First-principles data

## CsInF4 (P4/mmm)
r2SCAN meta-GGA results
electronic permittivity: 2.17
lowest optical vibration at Γ: 31 cm⁻¹
highest vibration at Γ, with the longitudinal shift: 575 cm⁻¹